Simulation summary

Sr3Rh4Zn2, (001) film, about 8 Å thick (on the ordered crystal's own axes), with Pt for the outermost Rh | HSE06 | work function φ: 2.9 eV
GdB2, (11-20)-cut slab, about 8 Å thick | r2SCAN | work function φ: 2.9 eV
(100) RuZr2Ge2 surface (space group P4/mbm), 9.7 Å film | HSE06 | work function φ: 4.0 eV
(100) WFr2OCl5 surface (space group I4mm), 7.1 Å film | PBEsol | work function φ: 4.3 eV